{"formula": "Al2Cu3Ta", "sg": "P63/mmc", "xc": "rVV10", "remark": "doubtful: it includes the strain energy of another functional's geometry", "energy of formation [eV per atom]": -0.1}
{"formula": "CsRbNiBr5", "sg": "Imm2", "xc": "PBEsol", "energy of formation [eV per atom]": -1.2}
{"formula": "c-Na3SbS4", "xc": "PBEsol+D3(BJ)", "energy of formation [eV per atom]": -0.9}
{"formula": "Ni4Pt3Co2Mn3", "sg": "P2/m", "xc": "PBEsol", "energy of formation [eV per atom]": -0.1}
{"formula": "PdAuCu2In8", "sg": "I4/mmm", "xc": "PET-OMat-S (machine-learned potential)", "energy of formation [eV per atom]": -0.2}
{"formula": "Pb2SnZn6Sc6", "sg": "C2/m", "xc": "r²SCAN", "energy of formation [eV per atom]": -0.4}
{"formula": "CeNiCd", "sg": "P-62m", "xc": "PBEsol", "energy of formation [eV per atom]": -0.2}
{"formula": "GaAgS2", "sg": "P3m1", "xc": "r²SCAN", "energy of formation [eV per atom]": -0.5, "expt.": "GaAgS2 (I-42d): formation enthalpy -302.8 kJ/mol (298 K, EMF)"}
{"formula": "MoPt5", "sg": "P4/mmm", "xc": "PET-OMat-S (machine-learned potential)", "energy of formation [eV per atom]": -0.2}
{"formula": "W2Zr5", "sg": "R-3m", "xc": "HSE06", "energy of formation [eV per atom]": 0.2}
{"formula": "PbHgSe2", "sg": "P3m1", "xc": "LDA", "remark": "doubtful: it includes the strain energy of another functional's geometry", "energy of formation [eV per atom]": -0.3}
{"formula": "Sn3Li2SiTe6", "sg": "C2/m", "xc": "vdW-DF-cx", "remark": "doubtful: it includes the strain energy of another functional's geometry", "energy of formation [eV per atom]": -0.4}
{"formula": "SnZr2S2Se4", "sg": "P3m1", "xc": "PET-OMat-S (machine-learned potential)", "remark": "doubtful: it includes the strain energy of another functional's geometry", "energy of formation [eV per atom]": -1.1}
{"formula": "MgSn2Pb2S5", "sg": "R3m", "xc": "MACE-MPA-0 (machine-learned potential)", "energy of formation [eV per atom]": -0.6}
{"formula": "SnAsS3", "sg": "C2/m", "xc": "LDA", "energy of formation [eV per atom]": -0.3}
{"formula": "ZrNi2Sn", "sg": "Fm-3m", "xc": "PBEsol", "energy of formation [eV per atom]": -0.6}